formula	space group	system	functional	remark	ionisation energy [eV]	expt.
Ca1 Cl2 I2 Rb2 (100)	I4/mmm	10.6 Å thick layer	PBEsol	-	5.62	-
CuInS2 (copper indium sulfide)	Pnma	(110) facet, 9.2 Å thick layer	N12	-	5.49	CuInS2 (I-42d): ionisation energy = 5.05 eV
Cd1 S2 Te1 Zn2 (11-20)	P3m1	8.1 Å thick layer	r2SCAN+D3(BJ)	-	5.74	-
Ga4TeSeS2	-	Sb substituting for Se in a sheet, 1 in 4	PBEsol	doubtful	5.34	-
BaCaCdPAs	Cmc21	(100) surface, 8.7 Å film	vdW-DF	-	3.46	-
ordered Cd0.6Hg0.4Se (11-20)	R3m	6.5 Å thick layer	AM05	-	5.30	-
GaAl4AsSb4	Imm2	(100) surface, 4.3 Å film	HSE06	-	5.62	-
ordered Zr0.75Ti0.25S2	-	2D sheet	HSE06	-	6.96	-